1. bulk SnF₄ crystal (I4/mmm), etch reaction SnF4(s) + 4 CF3COOH(g) → Sn(CF3COO)4(g) + 4 HF(g): r²SCAN+rVV10 overall reaction energy per atom removed 1.79 eV
2. amorphous Ga-Zn-O with Ga:Zn = 2:1, Zn atom (bonded to 4 O; 3.33 Å from the defect) at an O vacancy holding one H (charge +1; as H on metal; the missing O was bonded to 3 Ga; nearest metals Ga at 1.8 Å, Ga at 1.9 Å, Ga at 2.9 Å, Ga at 3.5 Å and Zn at 3.5 Å): DFT-r2SCAN (remark: not checked against measurements; a learned potential made the glass; without the cell's charged background, about 0.2 eV higher per unit of positive charge; with the core hole its sign may differ) initial-state Zn 1s binding-energy shift (relative to its element's mean in the defect-free film) 0.27 eV, initial-state Zn 1s binding-energy shift (relative to the same atom without the defect) 0.10 eV
3. gallium mononitride, zinc-fluorine pair (Zn_Ga–F_N), charge +1, atom: Zn with 3 N at 1.94 to 1.95 Å and 1 F at 2.43 Å, part of the defect: PBEsol ΔSCF on r²SCAN geometries (remark: such values missed their lab check, which had only other elements) core-level Zn 2p binding-energy shift (relative to Zn on Ga's site at charge -1) 1.50 eV
4. germanium, substitutional vanadium atom, at the measured lattice, charge -1, spin 1, about Td symmetry, nucleus: V with 4 Ge at 2.46 to 2.47 Å, part of the defect and with the most spin: DD-PBE0 on HSE06 geometries net spin on the atom (in its Voronoi cell) 2.143 electrons
5. amorphous In-Ga-Zn oxide (In:Ga:Zn = 1:1:2), O atom (bonded to 3 Zn; to 1 In and 3 Zn without the defect; 3.37 Å from the defect) at an O vacancy (charge 0; the missing O was bonded to 1 Ga and 3 Zn; nearest metals Ga at 1.4 Å, Zn at 1.7 Å, Zn at 1.7 Å, Zn at 2.3 Å and Zn at 3.3 Å): HSE06 on r²SCAN geometries (remark: such values missed their lab check; a learned potential made the glass; the sign means little, as η is near 1) quadrupole coupling C_Q of ¹⁷O 2.07 MHz
6. clean rutile SnO₂(110) slab, ordered monolayer of the phosphonic acid C2H7O3P (R-PO(OH)2 → RPO3H* + H*, R = ethyl, H* on a surface anion), packing density 3.11 molecules/nm², 2 per supercell: rev-vdW-DF2 (remark: this kind of calculation missed its lab check; sensitive to the slab's thickness; a proton has passed between the heads, so the equation gives their average form) monolayer thickness (from the uncoated surface's top atom to the molecules', not counting H) 3.1 Å
7. Si₄O₅N₂ in the amorphous state, reaction Si-O + HCl → Si-Cl + H-O of one molecule with one Si-O bond, mean of representative bonds, n = 3: rev-vdW-DF2 on r²SCAN+rVV10 geometries (remark: the same calculation in r2SCAN+rVV10 missed its lab check on reaction energies; a learned potential made the glass; many such bonds gave no path; at some sites the attacked bond doesn't fully break) reaction energy (from the free gas and the empty glass, negative if favourable) 1.30 eV
8. fluorinated α-Al2O3(1-102), with 8.2 terminal F and 8.2 bridging F per nm², surface Al atom (bonded to 3 F, and to Cl of the adsorbate; 0.4 Å above the adsorbate-free surface's top heavy atom) beside reacted HfCl4 (split into Cl3Hf (on F) and Cl (on Al)), coverage 0.82 per nm²: PBEsol ΔSCF on r²SCAN+rVV10 geometries (remark: its lab check passed, but had no case like this; the surface is metastable, as it has a lower form; other products may be lower) core-level Al 2p3/2 binding-energy shift (relative to the substrate's own line) 0.58 eV